DFT-HSE06 run on Au2Al2SeS3 (Cm), on the lattice of Au2Ga2SeS3 finished: calculated band gap = 3.05 eV
DFT-PBEsol run on Ga3RuSc3Ge2 (P-62m) finished: calculated band gap = 0.00 eV
r²SCAN+D3(BJ) run on TaBa2RbO5 (Immm), biaxial ε∥ = +0.8%, (010) plane finished: calculated band gap = 3.69 eV
DFT (LDA) run on IrGaGe (F-43m) finished: calculated band gap = 0.00 eV
r²SCAN0 run on MgAgCl3 (R-3), +4.5% biaxial strain in the (0001) plane finished: calculated band gap = 5.67 eV
MGGAC run on SrCdC2N4 (R-3m), 1 + 1 superlattice finished: calculated band gap = 3.42 eV
DFT-HSE06 run on In4Cd4Sr3Ba (Pm) finished: calculated band gap = 0.00 eV
LAK run on Na2ZnO2 (Ibam) finished: calculated band gap = 2.08 eV
optB86b-vdW run on Ta2Nb2GeSi (P4mm) finished: calculated band gap = 0.00 eV
HSEsol run on AlIrRuHf (F-43m) finished: calculated band gap = 0.59 eV
DFT-HSE06 run on Al3PtTi2 (P3m1) finished: calculated band gap = 0.00 eV
SG4 run on Zn2Cd2S3Te (R3m), biaxial ε∥ = -1%, (0001) plane finished: calculated band gap = 0.00 eV
B3PW91 run on SnCa2S3 (P-3m1) finished: calculated band gap = 2.78 eV
DFT-PBEsol run on PbS (P21/m), at 1.5 GPa finished: calculated band gap = 0.32 eV; vs measured: PbS (cubic, Fm-3m) at ambient pressure: band gap 0.41 eV (298 K)
sX-LDA run on Cd4Hg2S3Se3 (P3m1) finished: calculated band gap = 0.72 eV
DFT-HSE06 run on K4Sr4AsPBi2 (I4mm) finished: calculated band gap = 1.26 eV